Cs3Ta2As4O12Cl (space group P21/c) by DFT-HSE06 => computed bandgap 4.4 eV
N2O3 (space group P-421m) by GW (G0W0 from r²SCAN) => computed bandgap 6.9 eV
GaHfSe3 (space group P63/mmc) by r²SCAN+rVV10 => computed bandgap 0.5 eV
Ca3Ga2P4 (space group Pnnm) by DFT-HSE06 => computed bandgap 1.3 eV
sodium tungstate (space group Cmcm) by DFT-r2SCAN => computed bandgap 5.2 eV
PbTeI6 (space group P-31c) by DFT-r2SCAN => computed bandgap 1.9 eV
SrScGaSiO6 (space group P21/c) by DFT-HSE06 => computed bandgap 6.3 eV
Li4CuGa2SbS8 (space group Pmn21) by an optimally tuned hybrid with spin-orbit coupling => computed bandgap 2.7 eV
LaAgAlTaO6 (space group F-43m) by DFT-HSE06 => computed bandgap 4.2 eV
Ge4TeSe3 (space group R3m) by r²SCANh => computed bandgap 0.9 eV
Rb12SiTe3F10 (space group Im-3m) by DFT-HSE06 => computed bandgap 3.2 eV
scandium chromate (space group R-3) by DFT-HSE06 => computed bandgap 3.8 eV
HfTi4Ni15 (space group P63/mmc) by DFT-r2SCAN => computed bandgap 0.0 eV
Bi2HfS5 (space group Pnma) by DFT-HSE06 => computed bandgap 1.8 eV
Ba3AgCdS3F3 (space group C222) by HSEsol => computed bandgap 3.0 eV
Sc2Si2O7 (space group P43212) by DD-r²SCANH => computed bandgap 8.0 eV